Q: What does DFT (r2SCAN) give for AsBaPRh$_2$ in I4mm?
A: The DOS at the Fermi level is 0.67 per eV per atom.

Task: estimate the DFT (r2SCAN) result for rock salt yttrium monosulfide in Fm-3m.
Answer: DOS at the Fermi level 0.45 per eV per atom

Q: What does DFT (r2SCAN) give for Ti2Fe3Sb2 in R3m?
A: The DOS at the Fermi level is 0.20 per eV per atom.

Q: What does DFT (r2SCAN) give for Mg2Au6Al in P42/mnm?
A: The DOS at the Fermi level is 0.20 per eV per atom.